First-principles data

cubic Sr2CoNbO6 (space group #225) by r²SCAN -> shear elastic modulus 116 GPa, E-modulus 288 GPa
triclinic Ir4Si3As2Te3 (space group #1) by r2SCAN+rVV10 -> theoretical density 10.18 g cm⁻³, decomposition energy ΔEd (compound minus competing phases) 38 meV/atom, E_coh 5.39 eV atom⁻¹
Ba3TiO5 (space group I4/mcm) by PBEsol, with faces that a learned potential relaxed and DFT didn't -> 5 nm particle formation energy from slabs optimized with a machine learning potential rather than DFT -2.870 eV atom⁻¹
monoclinic CsRbPdTeO5 (space group #11) by r²SCAN -> theoretical density 5.82 g cm⁻³, E_coh 3.74 eV atom⁻¹
tetragonal Zn4Be16Se19 (space group #82) by r2SCAN+rVV10 -> bulk modulus B 75 GPa
hexagonal TbAu2TlAs2 (space group #194), V_Tb^{0} defect, terbium chemical potential at its upper limit by r²SCAN -> ΔEf 4.20 eV
monoclinic RbInO2 (space group #15) by r²SCAN -> mean atomic volume 29.2 Å³ per atom
cubic Ba2GaTaO6 (space group #225) by r²SCAN -> theoretical density 7.88 g cm⁻³, decomposition energy ΔEd (compound minus competing phases) -13 meV/atom, E_coh 6.20 eV atom⁻¹
MgZnSnIrSbO8 (space group P21) by r²SCAN -> theoretical density 6.99 g cm⁻³, decomposition energy ΔEd (compound minus competing phases) 91 meV/atom, E_coh 4.65 eV atom⁻¹
rhombohedral TiTa6Fe6(0001) surface (space group #166) by r²SCAN -> specific surface energy 2.76 J/m2
orthorhombic Ca6Cd2As2S5(0 2 1) surface (space group #65) by r²SCAN -> specific surface energy 0.53 J/m2
tetragonal MgTaNbO6 (space group #113) by r²SCAN -> net magnetic moment μ 0.00 μB/atom
monoclinic Sr8ZnIn14GeSe16S16 (space group #6) by HSEsol -> ΔEf -1.16 eV atom⁻¹
rock-salt SrSe by r2SCAN+rVV10 -> theoretical density 4.54 g cm⁻³, decomposition energy ΔEd (compound minus competing phases) -511 meV/atom, E_coh 4.70 eV atom⁻¹ [observed: density 4.54 g/cm³, cohesive energy 776 kJ/mol (heats of formation)]
Al32SbN31 (space group P-43m) by r²SCAN -> ΔEf -1.46 eV atom⁻¹
Ni4VO8 (space group R3m) by r²SCAN -> bulk modulus B 122 GPa